First-principles data

According to rev-vdW-DF2, SnCd2ZnO5 (P3m1) has a crystallographic density Dx of 6.917 g/cc, a mean NN distance of 2.131 Å, a unit-cell parameter a of 3.343 Å, a c-axis lattice parameter of 12.13 Å and an average Cd-site bond length (3 nearest neighbors) of 2.186 Å. According to PBE+D3(BJ), SnOS (P-4m2) has a crystallographic density Dx of 4.920 g/cc, a mean NN distance of 2.207 Å, a unit-cell parameter a of 3.642 Å, a c-axis lattice parameter of 8.488 Å and an average Sn-site bond length (4 nearest neighbors) of 2.207 Å. Measurements on SnOS (phase not stated) find a density of 5.31 g/cm³ (experimental, not X-ray). According to PBE+D3(BJ), Sb5AsSe3Te3 (P3m1) has a crystallographic density Dx of 6.473 g/cc, a mean NN distance of 2.890 Å, a unit-cell parameter a of 4.134 Å, a c-axis lattice parameter of 22.59 Å and a mean distance between the Sb site and its first-shell neighbors of 2.983 Å. According to PBE, TiSiC2 (P63mc) (P3m1 ordered phase, 50% dissimilar pairs) has a crystallographic density Dx of 3.507 g/cc and a mean NN distance of 1.940 Å.